DFT results

When a Mn₃NiSc₂(01-15) slab in R-3m, #166 is calculated with r2SCAN, the surface formation energy is 1.71 J/m2. We ran r2SCAN on a manganese(II) orthosilicate(101) slab in Fddd, #70 and found that its surface formation energy is 0.79 J/m2. When a Mn₄NbSn₂Ta(001) slab in P4/mmm, #123 is calculated with r2SCAN, the surface formation energy is 1.48 J/m2. When a Bi₈Br₁₈Sr₂₁(100) slab in Fm-3m, #225 is calculated with r2SCAN (remark: may be polar), the surface formation energy is 0.29 J/m2. We ran r2SCAN on an AlMnTa(201) slab in Cmcm, #63 and found that its surface formation energy is 2.42 J/m2. We ran r2SCAN+rVV10 on an AsMnTeY(001) slab in Pmmn, #59 and found that its surface formation energy is 0.46 J/m2. When a GeNbNi(210) slab in Pnma, #62 (spin-unpolarized) is calculated with r2SCAN, the surface formation energy is 1.97 J/m2. We ran r2SCAN on the (041) surface of V6Fe12Ga5Ge in Cmmm and found that its surface formation energy is 2.28 J/m2. We ran r2SCAN on the (10-12) surface of NbV3Cr4Al4 in P-3m1 and found that its surface formation energy is 2.17 J/m2. When a Mn₄NbSbSnTi(001) slab in P4/mmm, #123 is calculated with r2SCAN, the surface formation energy is 1.12 J/m2. We ran r2SCAN+U on a FeO₅ScZn₂(0001) slab in P6₃/mmc, #194 (remark: may be polar) and found that its surface formation energy is 1.37 J/m2. When a BrCl₄P(301) slab in P4/nmm, #129 is calculated with r2SCAN+rVV10, the surface formation energy is 0.21 J/m2.